{"compound": "InTiHf3", "space_group": "Cmcm, no. 63", "system": "(110) face, d_slab = 8.1 Å", "method": "r2SCAN meta-GGA", "N(E) within ~0.2 eV of EF [states/eV per atom]": 1.292}
{"compound": "Zr2IrZn", "space_group": "P21/m", "system": "(100) surface, 10.1 Å film", "method": "SG4", "N(E) within ~0.2 eV of EF [states/eV per atom]": 0.814}